Relaxed structures from a DFT study of these cases:
- cleavage on the (10-11) plane of TaN (P-6m2); WC-type structure
- the (10-11) surface of TaN (P-6m2); WC-type structure, cut between atomic planes 1.59 Å apart, with Ta outermost on one side and N on the other

They can include metastable forms, forms that only their symmetry keeps from distorting, and reference structures, such as a clean host or a free molecule. Many lattices were held, and may come from another functional. Learned potentials proposed many of the starting structures, and made any amorphous part.

A slab (9 N and 9 Ta atoms), relaxed in r2SCAN with the first 6 atoms held:
18
Lattice="2.9358 0 0 1.4679 3.8452 0 0 0 28.1" pbc="T T F"
N 1.468 0.677 11.972
Ta 1.468 2.88 12.29
N 2.936 2.358 13.879
Ta 1.468 0.716 14.197
N 2.936 0.194 15.787
Ta 2.936 2.397 16.105
N 2.936 3.187 6.332
Ta 1.468 1.75 6.591
N 2.936 1.156 8.153
Ta 2.936 3.354 8.465
N 1.468 2.836 10.068
Ta 2.936 1.201 10.383
N 1.468 1.879 17.694
Ta 2.936 0.232 18.012
N 2.936 3.573 19.625
Ta 1.468 1.92 19.926
N 2.936 1.447 21.459
Ta 2.936 3.587 21.797

A slab (9 N and 9 Ta atoms, net moment 0.9 μB), relaxed in r2SCAN with the first 6 atoms held:
18
Lattice="2.9358 0 0 1.4679 3.8452 0 0 0 28.1" pbc="T T F"
N 1.468 0.677 11.972
Ta 1.468 2.88 12.29
N 2.936 2.358 13.879
Ta 1.468 0.716 14.197
N 2.936 0.194 15.787
Ta 2.936 2.397 16.105
N 2.936 3.188 6.332
Ta 1.468 1.75 6.59
N 2.936 1.157 8.153
Ta 2.936 3.355 8.466
N 1.468 2.836 10.069
Ta 2.936 1.201 10.382
N 1.468 1.875 17.697
Ta 2.936 0.231 18.007
N 2.936 3.563 19.628
Ta 1.468 1.914 19.925
N 2.936 1.43 21.464
Ta 2.936 3.604 21.772
